Calculated properties

[HSE06 hybrid DFT] a-In-Ga-Zn-O (In:Ga:Zn = 1:1:4) containing an H_i defect (remark: a learned potential made the glass; not checked against measurements; the RPA puts such levels lower in energy): σ[ε(+1/-1)] across samples (lowest-energy site for each q, only the hydride for q = -1) = 0.16 eV
[HSE06 hybrid DFT] H at an interstitial site in amorphous In-Zn oxide (In:Zn = 2:1 at. ratio) (remark: a learned potential made the glass; not checked against measurements; the RPA puts such levels lower in energy): σ[ε(+1/-1)] across samples (lowest-energy site for each q, only the hydride for q = -1) = 0.08 eV
[HSE06 (relaxed in HSE06)] an O vacancy in amorphous In-Zn oxide (In:Zn = 1:3) (remark: a learned potential made the glass; not checked against measurements; the RPA puts such levels lower in energy; some of its traps are shallow in r2SCAN, and may ionise in a larger cell): σ over samples of E(+2/0), each charge state at its most stable site = 0.18 eV
[DD-PBE0] a-In-Ga-Zn-O (In:Ga:Zn = 3:2:1) containing an H_i defect (remark: a learned potential made the glass; not checked against measurements; some of its traps are shallow in r2SCAN, and may ionise in a larger cell): σ over samples of E(+1/-1), each charge state at its most stable site = 0.17 eV